F at the Σ3 (112)[1-10] symmetric tilt grain boundary (coherent twin) in bcc Mo, 1.37 solute atoms per nm²; PBEsol (remark: the same calculation in r2SCAN missed its lab check); impurity segregation energy at its preferred segregation site, relative to its preferred site in bulk molybdenum (negative if bound): -0.82 eV